Simulation summary

ordered Sc0.25Al0.25In0.5N (P2/m), (001)-plane biaxial strain: -1% by PET-OMAD-S (machine-learned potential) → cell volume per atom 11.0 Å³ per atom